Computed values

TASK on r2SCAN geometries predicts that InN in the P63mc structure containing 8.9×10²⁰ sulfur impurities per cubic centimeter on 2.78% of the nitrogen lattice positions (periodic charge-neutral doping, pristine r2SCAN lattice constants, SOC not included) (remark: the same calculation in HSE06 missed its lab check) has an optical bandgap increase with EF raised rigidly in the undoped host bands to give the same electron count of 1.693 eV, an optical effective mass of the undoped host in the rigid-band approximation at the same electron concentration of 0.390 mₑ and an unscreened free-carrier plasma energy from rigid filling of the undoped host's conduction bands to the same electron concentration of 1.77 eV.

DFT-r2SCAN gives S trapped at a vacancy of Sc in ScAl (space group Pm3̄m) (S coordinated by 7 Sc and 3 Al, one Al displaced from its lattice site onto the Sc sublattice) a Bader charge on S of -1.65 e and a S Bader volume of 22.8 Å^3.

DFT-HSE06 gives Zr on Si's site next to Zr on Si's site in α-quartz SiO2 (space group P3221) (charge +1, spin 1/2, about C1 symmetry, nucleus: Si with 4 O at 1.59 to 1.63 Å, 3.5 Å from the atom with the most spin) (remark: the isotropic part lacks core polarization) a ²⁹Si principal hyperfine coupling constant (smallest in magnitude) of 2.11 MHz, an intermediate-magnitude principal value of the ²⁹Si hyperfine tensor of 3.06 MHz and a ²⁹Si principal hyperfine coupling constant of largest magnitude of 3.43 MHz.

r2SCAN on HSE06 geometries predicts that a Ca-for-Al substitution complexed with a Ca-for-Al substitution in alpha-Al₂O₃ (charge -1, spin 1/2, about C1 symmetry, nucleus: Al with 6 O at 1.85 to 1.98 Å, 2.76 Å from the atom with the most spin) has an aluminum-27 nuclear quadrupole coupling eQV_zz/h of -2.67 MHz and a net unpaired spin inside the atomic Voronoi polyhedron of -0.004 electrons.

PBE0-D3(BJ)/SMD//B3LYP-D4 with 12 explicit outer waters predicts that the formation of the neutral aqueous complex [AuBr(H₂O)] from [Au(H₂O)₂]⁺ and Br⁻ with release of H₂O (remark: the same calculation in ωB97M-V/SMD missed its lab check; the method's mean absolute error on like measurements is 3.3 log units) has a log₁₀ K_bind (25 °C) of 10.4.

r2SCAN+rVV10 predicts that the etch step *Al + *NH2 + HF(g) + NH3(g) → *Al-F + NH3(g) + NH3(g) (HF turning NH2 into NH3, with NH3 as the proton's relay) on (101̄0)-oriented AlN with one Al–NH₂ bond per surface Al and one N–H bond per surface N (0.93 nm² surface cell) has an outward dipole difference per cell, μ_final − μ_initial, between the surfaces after and before the step, with any gaseous product desorbed of -0.14 e Å.

LAK on r2SCAN geometries gives an O atom (bonded to 4 In; 2.60 Å from the defect) at an O vacancy holding two H (charge +2; as one H on metal and a hydroxyl; the missing O was bonded to 4 In; nearest metals In at 2.1 Å, In at 2.1 Å, In at 2.4 Å, In at 2.6 Å and In at 3.5 Å) in non-crystalline In₂O₃ (remark: such values missed their lab check; a learned potential made the glass) a C_Q (e²qQ/h) of ¹⁷O of 2.05 MHz.

B3LYP-D4/C-PCM predicts that aqueous Ge(OH)-OGeOH (before any attack on the bond shown by the dash) has an interatomic distance r(Ge-O) for the bond to the departing group of 1.811 Å.